First-principles data

We ran r2SCAN+rVV10 on 3R-InSe (at 600 K) and found that its median speed (heat carriers along the best direction) is 1.4 km/s and its median lifetime (heat carriers along the best direction) is 18 ps.

We ran r2SCAN+rVV10 and r2SCAN on monoclinic Ba₂Sr₃CaTe₆ in C2/m, No. 12 and found that its strongest infrared line is 125 cm-1, its strongest infrared line's intensity is 344 km/mol, its total infrared intensity is 2069 km/mol and its highest polar longitudinal frequency is 175 cm-1.

When La(CN2)Br in P21/m is calculated with r2SCAN (remark: without LO-TO splitting), the top optical phonon is 2041 cm⁻¹.

We ran r2SCAN + SOC on holes in monoclinic ScNbS₄ in C2/m, No. 12 (remark: The undoped crystal's own electrons and holes change the coefficient by 10 μV/K or more up to 10²⁰ per cm³ at 300 K, up to 10²⁰ at 600 K and up to 10²⁰ at 900 K, and the second set's often at heavier doping and lower temperature too. Those values, of which some even have their sign reversed, hang on the gap, and on giving electrons and holes the same relaxation time. r2SCAN usually makes a gap too narrow. HSE06 gives these bands a gap of 0.32 eV) and found that its highest power factor over relaxation time (with a coefficient of at least 100 microvolt per K, 600 K) is 30 ×10¹⁰ W/(m K² s).

When holes in Ga3AlP4 in P-43m is calculated with PBEsol on HSE06 bands + SOC, the density of states mass of all valleys at 300 K is 1.0 m_e, the effective density of states at 300 K is 2.6 ×10¹⁹ per cm³, the modelled Seebeck coefficient at 1e18 per cm3 at 300 K is 460 μV/K, the modelled highest power factor at 300 K is 27 μW/(cm K²), the electronic permittivity is 8.70 and the static permittivity is 10.8.

When tetragonal FeBON in P4/nmm, No. 129 is calculated with r2SCAN (remark: has imaginary modes; without LO-TO splitting), the top optical phonon is 1168 cm⁻¹.

We ran r2SCAN on BaIr2In9 in P6/mmm and found that its resistivity at 300 K is 33 μΩ cm.

We ran HSE06 + SOC on orthorhombic InI in Cmcm, No. 63 and found that its undoped Seebeck coefficient with scattering by density of states (900 K) is -285 μV/K.